tetragonal YGeS (1 0 0) (I4/mmm), 7.5 Å slab by vdW-DF3-opt2 (remark: doubtful: it includes the strain energy of another functional's geometry) => surface energy per unit area 1.2 J m-2
MgTaN2 (I41/amd), (101) surface, 11.5 Å film by MACE-MPA-0 (machine-learned potential) => surface energy per unit area 2.0 J m-2
orthorhombic W6Ta5Ti (0 0 1) (Immm), 13.6 Å slab by MACE-MPA-0 (machine-learned potential) => surface energy per unit area 2.9 J m-2
tetragonal Rh5Zr4Mg (1 0 1) (P4/mmm), 12.7 Å slab by PBEsol => surface energy per unit area 2.3 J m-2
ZrCo4P2 (P42/mnm), (001) surface, 8.7 Å film by PET-OMat-S (machine-learned potential) => surface energy per unit area 2.2 J m-2
tetragonal Ru2HfSi2 (1 0 0) (I4/mmm), 6.1 Å slab by PET-OMAD-S (machine-learned potential) => surface energy per unit area 2.5 J m-2
monoclinic Sn2Au3Ge2 (0 0 1) (C2/m), 6.2 Å slab by r2SCAN => surface energy per unit area 0.6 J m-2
orthorhombic PtPu (0 0 1) (Cmcm), 4.2 Å slab by PET-OMat-S (machine-learned potential) => surface energy per unit area 1.1 J m-2
tetragonal Au5Ti3 (1 1 0) (P4/mmm), 7.2 Å slab by PBEsol => surface energy per unit area 1.5 J m-2
hexagonal Nb3Se4 (0001) (P63/m), 5.1 Å slab by vdW-DF-C09 (remark: doubtful: it includes the strain energy of another functional's geometry) => surface energy per unit area 1.2 J m-2
Y2Pt3Cu (P63/mmc), (10-10) surface, 14.1 Å film by SevenNet-l3i5 (machine-learned potential) => surface energy per unit area 1.1 J m-2
monoclinic lutetium oxide (1 0 0), 11.2 Å slab by CHGNet 0.3.0 (machine-learned potential) => surface energy per unit area 1.0 J m-2